According to r2SCAN meta-GGA, BeZn5S4Te2 (Cm) has a harmonic mean of the directional hole effective masses of 0.474 m_0.
At the DFT (PBEsol) level, Cd4Te3Se (P-43m) shows a maximum zone-centre phonon frequency ω_max of the modelled cell of 165.9 1/cm and an alloy formation enthalpy from the F-43m parent compounds CdTe and CdSe of 9.787 meV per atom.
At the GLLB-SC level, GeSi2 (I41/amd) shows a computed minimum direct energy gap of 0.818 eV.
At the r2SCAN meta-GGA level, RaSrMgMoO6 (F-43m) (remark: doubtful) shows a harmonic mean of the directional hole effective masses of 1.687 m_0.
According to r²SCAN+SOC, HfZrRu2Sb2 (P-4m2) has a N(E) within ~0.2 eV of EF of 1.244 states/eV per atom.
According to optB88-vdW, AuGeTaO5 (C2/c) has a computed minimum direct energy gap of 1.552 eV.
According to DFT (PBEsol), BaZnCd (C2/m) has a lowest zone-centre optic mode frequency (negative when imaginary) of 49.09 1/cm, an electron-phonon coupling strength λ of 0.421 and an average distance an electron travels between collisions at 300 K of 5.652 nm.
According to vdW-DF2, KSc2BiO6 (R3) (at 8 GPa) has a computed minimum direct energy gap of 0.853 eV.
According to HSE06 hybrid DFT, NaScRuH6 (F-43m) (remark: doubtful: it includes the strain energy of another functional's geometry) has a ΔHf of -0.53 eV per atom.
According to DFT (PBEsol), BaSrCu2As2 (P-3m1) (remark: without LO-TO splitting) has a highest phonon wavenumber at q = 0 (without LO–TO splitting) of 197 1/cm.
According to PBEsol+DMFT, Mg2Co3As (R-3m) has a largest paramagnetic-state d-shell local moment at long times of 0.455 μB, a largest equal-time local magnetic moment of any d shell of 1.408 μB and a QP mass enhancement of 1.954.
According to SevenNet-0 (machine-learned potential), Ba2MgS2I2 (I4/mmm) (remark: without LO-TO splitting) has a highest phonon wavenumber at q = 0 (without LO–TO splitting) of 269 1/cm.